Computed values

At the r2SCAN level, O10Si3SrY2 [P-1] shows a Froehlich coupling parameter of the electron polaron of 2.49, an e⁻ polaron binding energy of 161 meV, a conduction-band polaron mass of 0.83 m0, a Fröhlich α (holes) of 10.3 and a mean LO phonon frequency ω_LO of 62 meV.
At the r2SCAN+rVV10 and r2SCAN level, IOPr [P4/nmm] shows a Froehlich coupling parameter of the electron polaron of 3.26, an e⁻ polaron binding energy of 117 meV, a conduction-band polaron mass of 3.2 m0, a Fröhlich α (holes) of 2.96, a polaronic binding energy of a hole of 105 meV and a hole effective mass including the polaron correction of 2.0 m0.
According to r2SCAN+rVV10 and r2SCAN, Ga2Te2Se [Cc] has a Froehlich coupling parameter of the electron polaron of 0.268, an e⁻ polaron binding energy of 5.8 meV, a conduction-band polaron mass of 0.14 m0, a Fröhlich α (holes) of 0.497, a polaronic binding energy of a hole of 11 meV and a mean LO phonon frequency ω_LO of 21 meV.
At the r2SCAN+rVV10 and r2SCAN level, INSr2 [R-3m] shows a Froehlich coupling parameter of the electron polaron of 1.76, an e⁻ polaron binding energy of 69 meV, a conduction-band polaron mass of 0.72 m0, a Fröhlich α (holes) of 6.60 and a mean LO phonon frequency ω_LO of 38 meV.